GGA-PBEsol gives TiNb2N3 in C2/m an a-axis length of 10.19 angstrom, a b-axis length of 3.040 angstrom, a c-axis lattice parameter of 8.650 angstrom, a crystallographic density D_x of 7.550 g/cm3, a mean nearest-neighbor separation of 2.129 angstrom and a β angle of the conventional unit cell of 115.1 °.
r²SCANh gives ordered Sc0.5Ga0.5N in #166 a theoretical minimum direct band gap of 3.892 eV.
GGA-PBE predicts that rock-salt ZrC (+4.5% uniaxial strain parallel to [001]) has a crystallographic density D_x of 6.372 g/cm3, a mean nearest-neighbor separation of 2.338 angstrom, a shortest C nearest-neighbour distance of 2.338 angstrom, a longest C–neighbour distance in the first coordination sphere of 2.461 angstrom and a ⟨ε_⊥⟩ of -0.748 %. In experiments on unstrained ZrC (Fm-3m), the density is 6730 kg/m³.
GGA-PBEsol gives NaNbSe2 in P63/mmc (+1.2% biaxial strain in the (0001) plane) a lowest optical-branch frequency at the BZ center (negative for an imaginary mode) of 40.00 1/cm.
SevenNet-l3i5 (machine-learned potential) gives Hf3Co3GeSi2 in #174 a second-order elastic constant C44 of 78.09 GPa, a Poisson's ratio (Voigt–Reuss–Hill average) of 0.349, a polycrystalline longitudinal sound velocity of 4.924 km/s, a S-wave velocity of the polycrystalline material of 2.372 km/s and an elastic Debye temperature θ_D of 324.1 K.
PBE+D3 predicts that Cs2NaBiI6 in I4/mmm has a cell volume per atom of 47.5 Å³ per atom.
PET-MAD-S 1.6+D3(BJ) (machine-learned potential) predicts that ordered In0.5Sc0.5N in #12 (remark: without LO-TO splitting) has a highest phonon wavenumber at q = 0 (without LO–TO splitting) of 621 1/cm.
GGA-PBEsol predicts that NaBO2 in P21/c (remark: doubtful) has a hole conductivity effective mass (directional harmonic mean) of 2.886 m_e.
GGA-PBEsol gives Ba2TiOF6 in Cc (-3% uniaxial strain along [010]) a theoretical energy gap of 3.99 eV.
GGA-PBEsol predicts that Ag6AsPS6 in #146 (+1.2% uniaxial strain parallel to [0001]) has a cell volume per atom of 20.4 Å³ per atom.
DFT-LDA gives MgCdF4 in Cmmm (+3% biaxial strain in the (010) plane) a ΔE vs. the undeformed cell of 17.60 meV per atom and a mean biaxial stress (tension positive) of 6.936 GPa.
GGA-PBEsol gives CuPbF6 in #2 an a-axis length of 5.366 angstrom, a b-axis length of 5.373 angstrom, a c-axis lattice parameter of 5.608 angstrom, a crystallographic density D_x of 5.415 g/cm3, a mean nearest-neighbor separation of 1.973 angstrom and a shortest F nearest-neighbour distance of 1.940 angstrom.
GGA-PBEsol predicts that L12 TiCo3 in #221 has a D(E) averaged from about 0.2 eV below to about 0.2 eV above E_F of 1.147 states/eV per atom, an average Fermi velocity of 2.407 10⁵ m/s, a spin polarisation of the electronic states near the Fermi level of -67.34 % and a maximum local spin moment of 1.078 μB.
GGA-PBEsol gives TaNbW2O8 in Cmm2 (-1% biaxial strain in the (010) plane) a cell volume per atom of 11.2 Å³ per atom.
bond-order (force field) predicts that CdZn2Te3 in P3m1 (+2% uniaxial strain along [1-100]) has a cell volume per atom of 29.7 Å³ per atom.
PBE+D3(BJ) gives CaSe2 in #139 an a-axis length of 3.903 angstrom, a c-axis lattice parameter of 9.901 angstrom, a crystallographic density D_x of 4.361 g/cm3, a mean nearest-neighbor separation of 2.647 angstrom, a shortest Se nearest-neighbour distance of 2.460 angstrom and a longest Se–neighbour distance in the first coordination sphere of 2.460 angstrom.
GGA-PBEsol predicts that L12 AuCu3 in Pm-3m (+1.6% biaxial strain in the (001) plane) (remark: doubtful) has an average Fermi velocity of 8.254 10⁵ m/s.
GGA-PBEsol gives MgNi4S6 in R-3 (-0.5% uniaxial strain along [0001]) a cell volume per atom of 14.2 Å³ per atom.
CHGNet 0.3.0 (machine-learned potential) predicts that YVO3 in #74 has a bulk modulus K of 144 GPa.
GGA-PBEsol gives a sheet of NbWS4 (both in-plane lattice constants changed by +4%) a mean nearest-neighbor separation of 2.435 angstrom, a vertical distance between the top and bottom atoms of 3.037 angstrom, a shortest Nb nearest-neighbour distance of 2.468 angstrom and a longest Nb–neighbour distance in the first coordination sphere of 2.504 angstrom.
r²SCAN+rVV10 predicts that WCr3O12 in #6 has a hole conductivity effective mass (directional harmonic mean) of 2.372 m_e.
DFT-LDA predicts that CoPtAl2 in #156 has a net magnetization of 0.26 μB/atom.
PBE+U predicts that FeAs2O6 in #53 has a cell volume per atom of 17.6 Å³ per atom.
PET-OMat-S (machine-learned potential) predicts that a sheet of HfTi2Se6 (-1.2% uniaxial strain in its plane, at right angles to a shortest lattice vector) has a ΔE vs. the undeformed cell of 0.917 meV per atom and a uniaxial membrane stress (negative in compression) of -0.682 N/m.
PBE+U gives Co2MnO5 in #15 an a-axis length of 9.996 angstrom, a b-axis length of 5.008 angstrom, a c-axis lattice parameter of 6.972 angstrom and a β angle of the conventional unit cell of 112.6 °.
r2SCAN meta-GGA gives ordered Hf0.5Zr0.5N in #123 (+2% uniaxial strain parallel to [100]) a theoretical energy gap of 0.00 eV.
rev-vdW-DF2 predicts that NaPO3 in #160 (in the unit cell of AgPO3) (remark: doubtful) has a hole conductivity effective mass (directional harmonic mean) of 2.096 m_e.
PET-MAD-S 1.6 (machine-learned potential) predicts that TaNbO5 in #10 ((001) plane strained biaxially by +0.75%) has a cell volume per atom of 13.9 Å³ per atom.
GW (G₀W₀@LDA) predicts that Cs2HgSe in #225 has a theoretical energy gap of 2.57 eV.
PBE+D3 predicts that Ga3P2Sb in I-4m2 has a cell volume per atom of 23.5 Å³ per atom.
LAK gives ScPb2TaO6 in #25 a ΔH_f of -2.70 eV atom⁻¹.
MACE-MPA-0 (machine-learned potential) gives Li2LaIn in #225 a polycrystalline longitudinal sound velocity of 4.480 km/s, a S-wave velocity of the polycrystalline material of 2.706 km/s and an elastic Debye temperature θ_D of 317.1 K.